Simulation summary

r2SCAN gives MnFeGe2 (space group P4/mmm) (on the lattice of MnFeSi2) a N(E) within ~0.2 eV of E_F of 0.519 states/eV per atom, a mean Fermi speed of 3.933 10⁵ m/s, a spin polarization around the Fermi energy of -59.30 %, a Hill shear modulus of 108.0 GPa, a Young's modulus E in the Hill approximation of 292.8 GPa and a c11 of 454.9 GPa. SCAN predicts that Ni₅Nb (space group F4̄3m) has a N(E) within ~0.2 eV of E_F of 0.711 states/eV per atom. r2SCAN predicts that Zr₄SiN₅ (space group R3̄m) (at a pressure of 6 GPa) has a N(E) within ~0.2 eV of E_F of 0.327 states/eV per atom. PBEsol gives Al₂In₂NAs₃ (space group Pmm2) (+2% axial strain along [001] at fixed cross-section) a N(E) within ~0.2 eV of E_F of 0.039 states/eV per atom, a strain energy of 2.428 meV per atom and a stress along the uniaxial loading direction (positive for tension) of 1.851 GPa. r2SCAN gives La₂MgN (space group P6₃/mmc) (at the lattice parameters of MgSc₂N) (remark: doubtful) a N(E) within ~0.2 eV of E_F of 0.943 states/eV per atom. r2SCAN predicts that Ir₂Ta₃ (space group P4/mmm) has a N(E) within ~0.2 eV of E_F of 0.804 states/eV per atom. MS-B86bl predicts that CuLuO₃ (space group R3̄c) has a N(E) within ~0.2 eV of E_F of 0.230 states/eV per atom. LDA gives Ba2Cu2PAs (space group P-6m2) a N(E) within ~0.2 eV of E_F of 0.179 states/eV per atom. PBEsol gives Al₅NiCuCo₂Ru (space group Amm2) a N(E) within ~0.2 eV of E_F of 0.405 states/eV per atom. PBEsol predicts that SnDy₄SiS₂ (space group I4̄m2) has a N(E) within ~0.2 eV of E_F of 3.580 states/eV per atom, a spin polarization around the Fermi energy of -87.58 % and a maximum local spin moment of 4.716 Bohr magnetons. rVV10 gives GeSeTe (space group Immm) a N(E) within ~0.2 eV of E_F of 0.341 states/eV per atom, a Hill shear modulus of 6.39 GPa, a Young's modulus E in the Hill approximation of 17.88 GPa and a Hill-averaged Poisson ratio of 0.398. AM05 gives Sn₂Pd₂Y (space group P4/nmm) a N(E) within ~0.2 eV of E_F of 0.522 states/eV per atom. HSE06 gives As₂O₂Te (space group I4/mmm) a N(E) within ~0.2 eV of E_F of 0.113 states/eV per atom. LDA predicts that Co₃Si (space group P6₃/mmc) (-1.5% axial strain in the [11̄00] direction) has a N(E) within ~0.2 eV of E_F of 1.099 states/eV per atom. rVV10 predicts that MnFe4Co2Pt (space group I4/mmm) (on the lattice of MnFe4Co2Ni) has a N(E) within ~0.2 eV of E_F of 0.989 states/eV per atom, a spin polarization around the Fermi energy of -34.11 %, a maximum local spin moment of 2.652 Bohr magnetons and a M_orb for the most magnetic atomic species of 0.061 Bohr magnetons. MS-B86bl gives Co₂W₂NbTa₃ (space group Pmm2) (remark: doubtful: a missing or small moment may come from starting with too little spin, or none) a N(E) within ~0.2 eV of E_F of 0.884 states/eV per atom.